Simulation summary

crystal; symmetry; case; theory; result
Bi4O7; No. 63; -; DFT (r2SCAN); formation energy -1.15 eV/atom
FeNb2; No. 47; -; DFT (PBEsol); formation energy 0.00 eV/atom
Cr2BaNaF9; No. 14; -; r2SCAN+U; "shear modulus 24 GPa; Young's modulus 64 GPa"
Nb2V5BeSiB4; P4/mcc; (112) surface; DFT (r2SCAN); surface energy 3.15 J/m2
Sr2MoOS3; P-1; -; DFT (r2SCAN); formation energy -1.96 eV/atom
SrGeO2; No. 9; -; DFT (r2SCAN); "density 4.74 g/cm³; energy above competing phases 243 meV/atom; cohesive energy 5.00 eV/atom"
Ga2SrSb2; No. 194; start: HSE06; G₀W₀@HSE06 with spin-orbit coupling; "margin of the class by G0W0 0.52 eV; inversion energy by G0W0 (negative if inverted) 0.52 eV; lasting inversion energy by G0W0 0.52 eV"
FeCoIrPt; P4/mmm; -; DFT (r2SCAN); "shear modulus 114 GPa; Young's modulus 293 GPa"
FeBeSi; Pnma; temperature: 300; Boltzmann equation in PET-MAD, on a structure that the potential relaxed and DFT didn't; "share of the lattice thermal conductivity that is tunnelling between modes at 300 K by the Boltzmann equation in a learned potential 2.00 %; share of the heat-carrying phonons' scattering that is by four-phonon collisions at 300 K by the Boltzmann equation in a learned potential 4.0 %; free path beyond which half of the heat is carried at 300 K by the Boltzmann equation in a learned potential 30.2 nm; lattice thermal conductivity along a at 300 K by the Boltzmann equation in a learned potential 23.32 W/(m K); lattice thermal conductivity along b at 300 K by the Boltzmann equation in a learned potential 27.56 W/(m K); lattice thermal conductivity along c at 300 K by the Boltzmann equation in a learned potential 28.65 W/(m K)"
LaPdSb; F-43m; -; the relaxation of a second structure type (r2SCAN); calculated functional's gap in the ZrBeSi-type form 0.00 eV
Os2Tc5Re2Ge; No. 38; -; DFT (r2SCAN); bulk modulus 336 GPa
Mo2CrF9(100) slab; No. 63; -; r2SCAN+U; surface energy 0.79 J/m2
Hf2GaO4; No. 1; -; DFT (r2SCAN); volume 13.0 Å³/atom
Cu5YS4; No. 164; -; r2SCAN+rVV10; volume 16.8 Å³/atom
Rh2Pd3Bi4; Pmm2; -; r2SCAN+rVV10; formation energy -0.24 eV/atom
Cr3Ti2Ge4; No. 62; double counting: fixed, bands: pbesol, kelvin: 600; PBEsol+DMFT at 600 K with a fixed double counting; magnetic ions' share of the states at the poorer edge of the gap by DMFT, taken as 0 if there is no gap or a wide band sets it 0.00 %